{"formula": "scandium interstitial in methylated silica glass (SiCOH) with two methyls per three silicon atoms", "case": "q = +1, average of the lowest-energy sites of the cells", "xc": "DFT (r2SCAN)", "remark": "this method missed its lab check; the glass is a bond-switching model", "nearest-neighbour distance from Sc [Å]": 1.86}
{"formula": "EtCp elimination from Al(CH3CH(CH2)CH3)2(EtCp)* to Al(CH3CH(CH2)CH3)2* + EtCp* on the Al-terminated NiAl(100) slab", "xc": "harmonic transition-state theory on r2SCAN+rVV10//rev-vdW-DF2", "remark": "the same calculation in rev-vdW-DF2 missed its lab check on barriers; a bond is so stretched that an adsorbate may be little more than its pieces; an adsorbate's ring lies on the surface, and has nearly left its metal; the path may not begin at the reactant's pose; further bonds break past the saddle", "200 °C forward rate constant, log10(k/s⁻¹)": 6.6, "300 °C forward rate constant, log10(k/s⁻¹)": 7.7, "400 °C forward rate constant, log10(k/s⁻¹)": 8.5}
{"formula": "gas-phase ligand exchange Ir(cod)Cp + AlH3 → IrH(cod) + AlH2Cp", "case": "cod: 1,5-cyclooctadiene", "xc": "ωB97M-V//ωB97X-D3(BJ)", "remark": "not checked against measurements; one step's saddle wasn't found in DFT", "relative enthalpy ΔH of the singlet TS in step 1 of 2 at 298 K (separated reactants as zero) [kJ/mol]": 29.6}
{"formula": "the reaction 19/2 ScSi(s) + Sc(MeCp)3(g) → 21/2 ScH2(s) + 19/2 SiC(s) + 17/2 C(s)", "xc": "rev-vdW-DF2", "remark": "this method missed its lab check, putting depositions too far uphill", "reaction energy (electronic) [eV]": -9.95, "Gibbs reaction energy at 200 °C, all gases at 1 bar each [eV]": -9.19, "Gibbs reaction energy at 300 °C, all gases at 1 bar each [eV]": -8.62, "Gibbs reaction energy at 400 °C, all gases at 1 bar each [eV]": -8.05}
{"formula": "reaction Al(iPr-amd)(C2H5)* → Al(iPr-amd)* + C2H5* on Al-terminated Ni2Al3(10-11)", "case": "iPr-amd: N,N'-diisopropylacetamidinate", "xc": "harmonic transition-state theory on rev-vdW-DF2", "remark": "this method missed its lab check on barriers; the barrier may be far too high, as the top wasn't joined to the reactant; no saddle, as the path falls straight to the products", "200 °C forward rate constant, log10(k/s⁻¹)": 5.1, "300 °C forward rate constant, log10(k/s⁻¹)": 7.0, "400 °C forward rate constant, log10(k/s⁻¹)": 8.3, "log₁₀(k_−1/s⁻¹), reverse step, per site with θ = 1 for each reacting adsorbate, T = 300 °C": 7.9}
{"formula": "reaction Rh(C2H4)2(acac)* → Rh(CH3C(O)CHC(CH2)O)(C2H4)2* + H* on Rh(211) precovered with 7.9 NH per nm²", "case": "1.78 nm² cell, acac: acetylacetonate", "xc": "r2SCAN+rVV10//rev-vdW-DF2", "remark": "the same calculation in rev-vdW-DF2 missed its lab check on clean surfaces' barriers; the slab's lower magnetic state isn't used; it binds differently on the clean surface", "E_TS(covered) − E_TS(clean), both relative to the gas phase [eV]": 2.89}
{"formula": "the aqueous cleavage of the In-P bond of In(OH)2(H2O)-PH2 (a cluster model of InP) by acetic acid", "case": "3 further explicit waters, etchant at 1 mol/L, a path on which the metal first binds the new group", "xc": "LC-ωPBE-D3(BJ)/SMD//B3LYP-D4", "remark": "this method missed its lab check; includes the metal's uptake of water; the metal may hold too few waters", "reactant-complex free energy at 25 °C, referenced to the free reactants [kJ/mol]": -20.4, "ΔG_TS1 relative to the sum of the isolated reactants (In–O bond making, T = 25 °C) [kJ/mol]": -7.0, "relative free energy ΔG of IM1 at 25 °C (bond still intact, new ligand other than water at the metal centre, separated reactants taken as zero) [kJ/mol]": -36.7, "ΔG_TS2 relative to the free reactants (In-O bond forming, T = 25 °C) [kJ/mol]": -33.7, "Gibbs free energy of the second intermediate (bond intact, new non-water ligand on the metal) relative to the separated reactants at 25 °C [kJ/mol]": -44.0, "Gibbs free energy change at 25 °C from the isolated reactants to the third transition state (transfer of hydrogen) [kJ/mol]": 42.3}
{"formula": "amorphous GaZnO_x (Ga/Zn = 5/1)", "case": "O atom (neighbours Ga at 1.84 Å (which has 4 O), Ga at 1.87 Å (4 O), Ga at 1.97 Å (5 O); 3.14 Å from the defect) at an O vacancy (charge +2; the missing O was bonded to 3 Ga; nearest metals Ga at 1.5 Å, Ga at 2.0 Å, Ga at 2.8 Å, Ga at 3.0 Å and Ga at 3.4 Å)", "xc": "LAK on r2SCAN geometries", "remark": "such values missed their lab check; a learned potential made the glass", "C_Q(¹⁷O) [MHz]": 5.76, "η (EFG)": 0.12}
{"formula": "hydroxylated (-111) surface of monoclinic HfO2 with 2.3 terminal and 2.3 bridging OH groups per nm²", "case": "Zn atom (in HOZn; bonded to O, and to 2 O of the surface) of the adsorbed product of the step O-ZnEt* + H2O → O-Zn(OH)* + C2H6 (earlier: ZnEt2 binds at O-H and loses Et as C2H6), at a coverage of 0.76/nm²", "xc": "r2SCAN on r2SCAN+rVV10 geometries", "remark": "the product may have lower forms", "ground-state partial charge on Zn from Bader analysis [e]": 1.29, "Bader atomic charge q(Zn) in the core-hole final state, hole charge counted [e]": 1.88, "Bader electrons gained by the adsorbate upon core-hole creation (overestimates the charge transfer)": 0.34}
{"formula": "layered hexagonal (held flat) AlN with Si on 8.33% of the cation sites and C on 8.33% of the anion sites", "case": "stress-free, one quasi-random Al44Si4C4N44 cell", "xc": "HSE06 on r2SCAN+rVV10 geometries", "remark": "this method missed its lab check", "calculated band gap (counting any defect levels) [eV]": 4.38}
{"formula": "surface reaction SiH2Cl_ads → SiHCl_ads + H_ads on Ti5Si3(0001), Si/Ti termination", "xc": "r2SCAN+rVV10//rev-vdW-DF2", "remark": "not checked against measurements; run without spin, with rev-vdW-DF2's change with spin added; the program warned about an electronic state", "reaction energy for separately adsorbed reactants and products [eV]": -0.84}
{"formula": "interstitial In in amorphous Ta3N5", "case": "ε_F = E_g/2, referenced to the VBM", "xc": "PBEsol on r2SCAN geometries", "remark": "not checked against measurements; a learned potential made the glass", "q of the most stable charge state [e]": 3}
{"formula": "ZrS2", "sg": "P-3m1", "case": "1T polytype, in shear on (0001) along [1-100], other stresses relaxed", "xc": "r2SCAN+rVV10", "remark": "the indices depend on the axes' setting, which may be turned 180° about c from the usual one", "initial shear modulus [GPa]": 10}
{"formula": "interstitial Tl atom in fluorinated silicate glass (SiOF) containing 7% F", "case": "q = 0, average of the lowest-energy sites of the cells", "xc": "DD-PBE0 on r2SCAN geometries", "remark": "not checked against measurements; the glass is a bond-switching model", "solution energy referenced to the isolated Tl atom [eV]": 0.12}
{"formula": "Σ9(221)[1-10] STGB in CsCl-type RuAl with Co substituted for Ru", "case": "areal solute density 1.25 atoms/nm²", "xc": "LDA + Landauer transport", "remark": "the same calculation in r2SCAN missed its lab check on pure metals' clean boundaries; what a magnetic solute adds depends strongly on the functional; may not be converged", "spin-up channel area-specific resistance [fΩ m²]": 1.95, "specific resistance for spin-down electrons [fΩ m²]": 1.71}
{"formula": "reaction Zr(CH3O)(MeCp)2(CH3)* + H* → Zr(MeCp)2(CH3)* + CH3OH* on Si-terminated ZrSi2(021) (axes c < a < b)", "xc": "r2SCAN+rVV10//rev-vdW-DF2", "remark": "this method puts whole depositions too far uphill", "reaction energy for separately adsorbed reactants and products [eV]": 1.02}
{"formula": "aqueous hydrolysis of the Si-O bond of the silicon cluster model SiH2(SiH3)-OH", "case": "pure water, 3 explicit water molecules added, direct adduct-free alternative to the lowest pathway identified", "xc": "r2SCAN-D4/SMD//B3LYP-D4", "remark": "this method missed its lab check", "Gibbs energy of activation at 25 °C taken as the largest increase from the reactants or any preceding minimum [kJ/mol]": 75.9}
{"formula": "wurtzite AlN", "sg": "P63mc", "case": "Ce on Al's site, neutral, 1 unpaired electron", "xc": "DFT (PBEsol)", "remark": "sensitive to a small gap between the defect's levels", "on-site force constant of Ce along the softest direction [eV/Å²]": 20.1, "on-site IFC of Ce (intermediate axis) [eV/Å²]": 21.0, "on-site spring constant k_max of cerium in the direction of greatest stiffness [eV/Å²]": 21.0}
{"formula": "amorphous InZnO_x (In/Zn = 1/1)", "case": "In atom (bonded to 5 O; 3.28 Å from the defect) at an O vacancy (charge +2; the missing O was bonded to 2 In and 2 Zn; nearest metals Zn at 2.1 Å, Zn at 2.2 Å, In at 2.3 Å, In at 2.8 Å and In at 3.3 Å)", "xc": "LAK on r2SCAN geometries", "remark": "such values missed their lab check, which had only other elements; a learned potential made the glass", "C_Q(¹¹⁵In) [MHz]": 305}
{"formula": "amorphous InGaO_x (In/Ga = 2/1)", "case": "O atom (bonded to 2 In and 1 Ga at 1.91 to 2.20 Å), undefected host, quenched structure no. 3", "xc": "HSE06 on r2SCAN geometries", "remark": "such values missed their lab check; a learned potential made the glass", "C_Q(¹⁷O) [MHz]": 4.18}
{"formula": "H2 on Mo(110) with 1.8 preadsorbed CH2CHCHCH2 per nm²", "case": "slab cell with a surface area of 1.12 nm²", "xc": "optB88-vdW//rev-vdW-DF2", "remark": "the same calculation in rev-vdW-DF2 missed its lab check on clean surfaces; the layer has a lower arrangement that the search missed", "binding energy to the surface (negative if bound) [eV]": -0.41}
{"formula": "bare Si(100) p(2x2) slab with tilted dimers", "case": "one impact of a neutral 25 eV Br atom, at normal incidence, lateral offsets 1.79 Å from Si at the top and 0.84 Å from Si 1.4 Å down from the top, surface at 0 K, at F_max on the projectile", "xc": "DFT (r2SCAN)", "remark": "not checked against measurements; one trajectory, not a mean", "potential energy relative to the slab at rest and the projectile at infinity [eV]": 1.65}
{"formula": "Nb2O5 with an amorphous structure", "case": "reaction Nb-O + CH3OH → Nb-OCH3 + H-O of one molecule with one Nb-O bond, for one 3.39 Å Nb–O bond chosen for its low-energy transition state, attacked Nb coordinated by 5 O, leaving O by 2 Nb, Nb–O–Nb angles 113° and 134° to that bond", "xc": "transition-state theory on r2SCAN+rVV10", "remark": "not checked against measurements; a learned potential made the glass; other bonds change too; may be several orders of magnitude too high; the search is unsure in glasses with a metal; rough, as the saddle's unstable mode wasn't resolved; the attacked bond doesn't fully break; counted from a lower form of the glass; no tunnelling or back reaction", "log10 of the reaction rate per bond in s⁻¹ at 25 °C, in equilibrium with the gas at 1 bar": 9.2}
{"formula": "polar orthorhombic (Pca21) ZrO2 with Ti on 12.5% of the cation sites", "case": "clamped to the polar phase's (001) plane at 0% biaxial strain, in its own lowest orientation, one quasi-random Zr28Ti4O64 cell", "xc": "DFT-LDA", "remark": "not checked against measurements", "energy difference from the polar Pca2_1 film, E − E_film(Pca2_1) [meV per formula unit]": 0.0}